Calculated properties

According to PBEsol ΔSCF on r2SCAN+rVV10 geometries, a surface C atom (bonded to 3 H, and to C of the adsorbate; 0.6 Å below the adsorbate-free surface's top heavy atom) beside reacted CO2 (turned into C2H3O2 (with CH3 from the slab, on Si)) on SiO2(101) (α-cristobalite, OSiMe3: 2.4 nm⁻², OH: 2.4 nm⁻²) (coverage 0.61 per nm²) (remark: its lab check passed, but had no case like this; one of several forms of this termination; other products may be lower) has a binding energy Eb of the carbon 1s level with respect to the vacuum level of the surface without adsorbates (calibrated to one measured line) of 290.04 eV.